According to DFT-r2SCAN, Ti2PtAl3 in No. 65 has a mass density of 6.69 g/cm3, an E_hull (compound itself excluded from the hull) of 41 meV atom⁻¹, an E_coh of 5.02 eV atom⁻¹ and a DOS at EF of 0.34 per eV per atom. At the r²SCAN+rVV10 level, Mg2InSbN4 in Pc shows a mass density of 5.11 g/cm3, an E_hull (compound itself excluded from the hull) of 0 meV atom⁻¹ and an E_coh of 4.02 eV atom⁻¹. Experimentally, Sr3Ga3N5 (triclinic, P-1) has a density of 5.322 g/cm³ (calculated from X-ray cell). According to DFT-r2SCAN, Sr3Ga3N5 in No. 15 has a mass density of 5.23 g/cm3, an E_hull (compound itself excluded from the hull) of 23 meV atom⁻¹ and an E_coh of 4.19 eV atom⁻¹. According to r²SCAN+rVV10, Ca2Bi in I4/mmm has a mass density of 4.91 g/cm3, an E_hull (compound itself excluded from the hull) of -6 meV atom⁻¹ and an E_coh of 3.26 eV atom⁻¹. At the DFT-r2SCAN level, Sc2NbN3 in P-3m1 shows a mass density of 5.64 g/cm3, an E_hull (compound itself excluded from the hull) of 81 meV atom⁻¹, an E_coh of 6.70 eV atom⁻¹ and a DOS at EF of 0.21 per eV per atom. According to DFT-r2SCAN, NaBaAlH6 in P21/c has a mass density of 2.75 g/cm3, an E_hull (compound itself excluded from the hull) of 3 meV atom⁻¹ and an E_coh of 2.71 eV atom⁻¹. At the revTPSS level, CrAl6 in No. 63 shows a mass density of 3.27 g/cm3 and a DOS at EF of 0.50 per eV per atom. According to DFT-PBEsol, YNiGe2 in Cmcm has a mass density of 7.05 g/cm3, an E_hull (compound itself excluded from the hull) of -9 meV atom⁻¹ and a DOS at EF of 0.40 per eV per atom. According to DFT-r2SCAN, Ba2SrPd in No. 62 has a mass density of 4.43 g/cm3, an E_hull (compound itself excluded from the hull) of 47 meV atom⁻¹, an E_coh of 2.81 eV atom⁻¹ and a DOS at EF of 0.79 per eV per atom. At the r²SCAN+U level, Li4Mo3O8 in No. 5 shows a mass density of 4.55 g/cm3 and an E_hull (compound itself excluded from the hull) of 68 meV atom⁻¹. Measurements on Cu3SbS4 (I-42m) find a density of 4.66 g/cm³ (famatinite). At the DFT-r2SCAN level, famatinite Cu3SbS4 in No. 121 shows a mass density of 4.72 g/cm3, an E_hull (compound itself excluded from the hull) of 15 meV atom⁻¹ and an E_coh of 3.57 eV atom⁻¹. According to r²SCAN+rVV10, Cd5Al2Te8 in No. 119 has a mass density of 5.44 g/cm3, an E_hull (compound itself excluded from the hull) of 15 meV atom⁻¹ and an E_coh of 2.78 eV atom⁻¹. According to DFT-r2SCAN, Ca7Ru16SiO48 in Cm has a mass density of 4.94 g/cm3, an E_hull (compound itself excluded from the hull) of 56 meV atom⁻¹ and an E_coh of 5.18 eV atom⁻¹. At the DFT-r2SCAN level, Ba2MnGe2OS6 in No. 113 shows a mass density of 3.68 g/cm3 and an E_coh of 4.46 eV atom⁻¹. According to r²SCAN+rVV10, Ga4AsP3 in No. 38 has a mass density of 4.49 g/cm3, an E_hull (compound itself excluded from the hull) of 7 meV atom⁻¹ and an E_coh of 3.72 eV atom⁻¹. Experimentally, Cr (Im-3m) has a density of 7.1 g/cm³ (bcc) and a cohesive energy of 4.03 eV per atom (sublimation energy). According to DFT-r2SCAN, bcc Cr has a mass density of 6.64 g/cm3, an E_hull (compound itself excluded from the hull) of 0 meV atom⁻¹, an E_coh of 3.47 eV atom⁻¹ and a DOS at EF of 0.10 per eV per atom.